Calculations on pyridine adsorbed on bare tetragonal W2N(001), of the β-Mo2N type (coverage 0.68 per nm², intact) with rev-vdW-DF2 (remark: the same calculation in r2SCAN+rVV10 missed its lab check; the surface is metastable, as it has a lower form) yield an adsorption energy, negative when adsorption is favourable of -3.44 eV.

Calculations on MeOH adsorbed on zinc-blende ZnS(110), with one H2S for each top Zn, a third of them split into SH and H (coverage 0.82 per nm², intact) with r2SCAN+rVV10 (remark: not checked against measurements; the surface is metastable, as it has a lower form) yield an adsorption energy, negative when adsorption is favourable of -0.61 eV.

Calculations on Ta(NtBu)(NEt2)3 adsorbed on Si(110), with one H on each top Si atom (coverage 0.60 per nm², intact) with r2SCAN+rVV10 (remark: not checked against measurements) yield an adsorption energy, negative when adsorption is favourable of -0.80 eV.

With rev-vdW-DF2//r2SCAN+rVV10, we obtain for BCl3 on the α-cristobalite SiO2(101) facet with 4.9 OCH3 moieties per nm² (coverage 0.61 per nm², intact) (remark: not checked against measurements; distant slab atoms move, so it may depend on the cell's size; at best metastable, as a reacted form is lower in r2SCAN+rVV10) an adsorption energy, negative when adsorption is favourable of -0.46 eV.

With r2SCAN+rVV10//rev-vdW-DF2, we obtain for Si3H8 adsorbed on Si-terminated CoSi2(111) precovered with 2.7 Me-amd per nm² (1.49 nm² cell, Me-amd: N,N'-dimethylacetamidinate) (remark: the same calculation in rev-vdW-DF2 missed its lab check on clean surfaces; the layer has a lower arrangement that the search missed) a surface binding energy of the adsorbate, E_b (negative if bound) of -0.51 eV.

With rev-vdW-DF2, we obtain for PF3-precovered Mo(110) (3.6 PF3 per nm²) with adsorbed CH3CH2I (1.12 nm² cell) (remark: this method missed its lab check on clean surfaces) a surface binding energy of the adsorbate, E_b (negative if bound) of -1.74 eV and a change in adsorption energy relative to the clean surface (positive = weaker binding) of -0.33 eV.

Calculations on Si2Cl6 adsorbed on Si-terminated NiSi2(111) precovered with 1.7 PF3 per nm² (1.15 nm² cell) with optB88-vdW//rev-vdW-DF2 (remark: the same calculation in rev-vdW-DF2 missed its lab check on clean surfaces) yield a surface binding energy of the adsorbate, E_b (negative if bound) of -0.82 eV and a change in adsorption energy relative to the clean surface (positive = weaker binding) of -0.17 eV.

Calculations on IrCp(CO)2 adsorbed on Ir(111) precovered with 1.2 (Cp) per nm² (1.61 nm² cell) with rev-vdW-DF2 (remark: this method missed its lab check on clean surfaces; an adsorbate's ring lies on the surface, and has nearly left its metal) yield a surface binding energy of the adsorbate, E_b (negative if bound) of -3.34 eV and a change in adsorption energy relative to the clean surface (positive = weaker binding) of 0.22 eV.

Calculations on SiMe3Cl adsorbed on fluorinated monoclinic ZrO2(001), with 7.5 bridging F per nm² (coverage 0.93 per nm², intact) with ωB97M-V//r2SCAN+rVV10 (remark: not checked against measurements; at best metastable, as a reacted form is lower in r2SCAN+rVV10) yield an adsorption energy, negative when adsorption is favourable of -0.85 eV.

With optB88-vdW//rev-vdW-DF2, we obtain for SiH3N(CH3)2 adsorbed on the N(CH3)2-precovered Si-terminated NbSi2(10-12) surface (3.9 N(CH3)2/nm²) (1.53 nm² cell) (remark: the same calculation in rev-vdW-DF2 missed its lab check on clean surfaces; an adsorbed state may be short-lived) a surface binding energy of the adsorbate, E_b (negative if bound) of -0.52 eV.

With r2SCAN+rVV10//rev-vdW-DF2, we obtain for SiF2I2 adsorbed on Si-terminated HfSi(210) (axes b < c < a) (remark: the same calculation in rev-vdW-DF2 missed its lab check; an adsorbate has partly split) a surface binding energy of the adsorbate, E_b (negative if bound) of -1.97 eV and an energy of formation from HF(g), SiH4(g), HI(g) and H2(g) of -5.96 eV.

Calculations on SiH4 adsorbed on Ni/Si-terminated NiSi(111) precovered with 6.9 Cl per nm² (1.16 nm² cell) with optB88-vdW//rev-vdW-DF2 (remark: the same calculation in rev-vdW-DF2 missed its lab check on clean surfaces) yield a surface binding energy of the adsorbate, E_b (negative if bound) of -0.30 eV.

Calculations on CO-precovered Ru(0001) (5.7 CO per nm²) with adsorbed Ru(PF3)5 (1.59 nm² cell) with optB88-vdW//rev-vdW-DF2 (remark: the same calculation in rev-vdW-DF2 missed its lab check on clean surfaces) yield a surface binding energy of the adsorbate, E_b (negative if bound) of -0.90 eV and a change in adsorption energy relative to the clean surface (positive = weaker binding) of -0.16 eV.

With r2SCAN+rVV10, we obtain for Mo(CO)6 on chlorine-terminated monoclinic HfO2(-111) with terminal and bridging Cl densities of 2.3 and 6.9 per nm² (coverage 0.76 per nm², intact) (remark: not checked against measurements) an adsorption energy, negative when adsorption is favourable of -0.48 eV.

With optB88-vdW//rev-vdW-DF2, we obtain for the CH3 adsorbate on the RhAl(110) slab with mixed Al–Rh termination and a pre-existing Al adlayer of 9.9 atoms/nm² (1.01 nm² cell) (remark: the same calculation in rev-vdW-DF2 missed its lab check on clean surfaces) a surface binding energy of the adsorbate, E_b (negative if bound) of -2.81 eV and a change in adsorption energy relative to the clean surface (positive = weaker binding) of -0.98 eV.

Calculations on Si2Cl6 adsorbed on hydroxylated wurtzite ZnO(0001), with 5.6 bridging OH per nm² (coverage 0.92 per nm², intact) with RPBE-D3//r2SCAN+rVV10 (remark: not checked against measurements; the slab has an unscreened polarization field; at best metastable, as a reacted form is lower in r2SCAN+rVV10; a bond of the surface opens) yield an adsorption energy, negative when adsorption is favourable of -1.92 eV.

With optB88-vdW//rev-vdW-DF2, we obtain for MeCpH adsorbed on Si-terminated ZrSi2(021) (axes c < a < b) (MeCpH: 1-methylcyclopentadiene) (remark: the same calculation in rev-vdW-DF2 missed its lab check) a surface binding energy of the adsorbate, E_b (negative if bound) of -1.47 eV and an E_form using CH4 gas and H2 gas as references of 4.98 eV.

With rev-vdW-DF2, we obtain for adsorbed CH3CH2CH3 on θ-CuAl2(101) with mixed Al/Cu termination (remark: this method missed its lab check) a surface binding energy of the adsorbate, E_b (negative if bound) of -0.27 eV and an E_form using CH4 gas and H2 gas as references of 1.06 eV.

Calculations on Ru(EtCp)2 adsorbed on fluorinated rutile TiO2(110), with 5.2 terminal F and 5.2 bridging F per nm² (coverage 0.87 per nm², intact) with r2SCAN+rVV10 (remark: not checked against measurements; the gap nearly closes, so it's sensitive to the cell and method; depends on the slab's thickness; the surface is metastable, as it has a lower form) yield an adsorption energy, negative when adsorption is favourable of -1.42 eV.

With optB88-vdW//rev-vdW-DF2, we obtain for Rh(EtCp)(cod) adsorbed on Rh(211) precovered with 11.2 H per nm² (1.78 nm² cell, cod: 1,5-cyclooctadiene) (remark: the same calculation in rev-vdW-DF2 missed its lab check on clean surfaces; an adsorbate's ring lies on the surface, and has nearly left its metal) a surface binding energy of the adsorbate, E_b (negative if bound) of -2.27 eV.

Calculations on Al(N(CH3)2)3 adsorbed on Al-terminated RuAl(100) precovered with 11.2 F per nm² (1.61 nm² cell) with optB88-vdW//rev-vdW-DF2 (remark: the same calculation in rev-vdW-DF2 missed its lab check on clean surfaces; the layer rearranges into a higher form than its reference, and a lower one may exist; the search may have missed a lower arrangement of the layer) yield a surface binding energy of the adsorbate, E_b (negative if bound) of -3.46 eV.

With r2SCAN+rVV10//rev-vdW-DF2, we obtain for CH3 on Si-terminated PtSi(011) (cell axes b < a < c) pre-covered with 15.8 Si/nm² (1.58 nm² cell) (remark: the same calculation in rev-vdW-DF2 missed its lab check on clean surfaces; the surface itself rearranges; the layer rearranges into a lower form than its reference; the search may have missed a lower arrangement of the layer) a surface binding energy of the adsorbate, E_b (negative if bound) of -2.84 eV and a change in adsorption energy relative to the clean surface (positive = weaker binding) of 0.24 eV.

Calculations on Si3H8/IrSi(011) (b < a < c setting, Si-terminated) with 7.6 Cl/nm² preadsorbed (1.57 nm² cell) with rev-vdW-DF2 (remark: this method missed its lab check on clean surfaces) yield a surface binding energy of the adsorbate, E_b (negative if bound) of -0.37 eV.

Calculations on atomic I adsorbed on Si-terminated tetragonal MoSi2(112) precovered with 2.4 (CH3)3CN per nm² (1.65 nm² cell) with rev-vdW-DF2 (remark: this method missed its lab check on clean surfaces) yield a surface binding energy of the adsorbate, E_b (negative if bound) of -2.52 eV.